First-principles data

Within PET-MAD-S 1.6 (machine-learned potential), a (101̄0)-oriented surface of β-HCoO₂ (film thickness 4.1 Å) is found to have a surface formation energy of 2.4 J/m2.